Calculated properties

compound  system  method  remark  CBM depth below vacuum [eV]
GeSb2SeTe3  2D slab, +2% uniaxial strain along a shortest lattice vector, other dimensions held  r2SCAN+rVV10  doubtful  5.38